Computed values

At the r2SCAN level, Ta5CrMn4 (P4/mmm, No. 123) shows a calculated E_g^SOC of 0.00 eV.

According to r2SCAN, Sr2Cu3O5 (Cmmm, No. 65) has an electron occupation of the 3d subshell per copper atom of 9.3, an occupied Cu 3d band center relative to the valence band maximum of -2.86 eV, an electron occupation of the 2p subshell per oxygen atom of 5.2 and an occupied O 2p band center relative to the valence band maximum of -3.20 eV.